Within r2SCAN, substitutional F on the O site (F$_{\mathrm{O}}$) (4-fold site) in monoclinic H$_{2}$FeSO$_{5}$ in No. 15 (1 of 20 replaced) is found to have a net spin moment of the cell of 15 μB and a largest spin moment on one atom of 3.526 μB.

Within HSEsol, substitutional P on the Te site (P$_{\mathrm{Te}}$) (next to 3 W) in hexagonal ordered W$_{0.5}$Mo$_{0.5}$Te$_{2}$ in No. 187 (1 of 16 replaced) (remark: doubtful) is found to have a net spin moment of the cell of 0.500 μB and a largest spin moment on one atom of 0.108 μB.

An arsenic-for-sulfur substitution in ordered WS0.5Se0.5Te in #156 (1 in 4) was studied in PBEsol (remark: doubtful), where its net spin moment of the cell equals 0.465 μB and its largest spin moment on one atom equals 0.116 μB.

A neutral Mg vacancy defect (Vac$_{\mathrm{Mg}}$) in orthorhombic ordered Mg$_{0.5}$Zn$_{0.5}$F$_{2}$ in No. 65 (-2% biaxial strain in the (001) plane ({001} in the parent tetragonal cell), 24-atom supercell) was studied in PBE (remark: doubtful), where its net spin moment of the cell equals 0.313 μB and its largest spin moment on one atom equals 0.249 μB.